r²SCAN+rVV10 gives NSbSr₄Te in Cmcm, No. 63 (T/K = 300) a lattice thermal conductivity of 2.0 W m⁻¹ K⁻¹, a phonon thermal conductivity of the isotopically pure crystal of 2.0 W m⁻¹ K⁻¹, a phonon thermal conductivity κph in grains of size 100 nm of 1.5 W m⁻¹ K⁻¹, a lattice contribution to the thermal diffusivity of 1.6 mm²/s, a volumetric specific heat at constant volume of 1.27 MJ/(m³ K) and a heat-capacity-weighted anharmonic linewidth (% of frequency) of 2.6.
r²SCAN with spin–orbit coupling predicts that AuNbO₈P₂ in C2/m, No. 12 (remark: The undoped crystal's own electrons and holes change the coefficient by 10 μV/K or more up to 10¹⁹ per cm³ at 900 K, and the second set's often at heavier doping and lower temperature too. Those values hang on the gap, and on giving electrons and holes the same relaxation time. r2SCAN usually makes a gap too narrow. HSE06 gives these bands a gap of 2.25 eV; The holes are so heavy that they may hop rather than move in bands, which the calculation assumes) has a relaxation-time-normalized electrical conductivity of the undoped crystal at 900 K of 0.0026 ×10¹⁸ per Ω m s.
r²SCAN+U predicts that CoF₆Sn in R3̄, No. 148 (T/K = 600) has a lattice thermal conductivity of 2.7 W m⁻¹ K⁻¹, a phonon thermal conductivity of the isotopically pure crystal of 2.7 W m⁻¹ K⁻¹, a phonon thermal conductivity κph in grains of size 100 nm of 2.4 W m⁻¹ K⁻¹, a lattice contribution to the thermal diffusivity of 0.92 mm²/s, a volumetric specific heat at constant volume of 2.93 MJ/(m³ K) and a heat-capacity-weighted anharmonic linewidth (% of frequency) of 7.3.
HSE06 with spin–orbit coupling gives electrons in MgZn2O3 in P-3m1 a Seebeck coefficient at 300 K and a carrier concentration of 1e+18 cm⁻³ of -329 μV K⁻¹, a Seebeck coefficient at 300 K and a carrier concentration of 1e+19 cm⁻³ of -148 μV K⁻¹ and a Seebeck coefficient at 300 K and a carrier concentration of 1e+20 cm⁻³ of -40 μV K⁻¹.